Computed values

Q: What does HSE06 hybrid DFT give for InGaSSe (P-6m2)?
A: The theoretical largest gap near E$_{F}$ is 1.325 eV and the theoretical HOMO-LUMO gap is 1.325 eV.

Q: What does DFT-LDA give for GeSi$_{2}$N$_{4}$ (Pm, No. 6)?
A: The theoretical largest gap near E$_{F}$ is 3.665 eV and the theoretical HOMO-LUMO gap is 3.665 eV.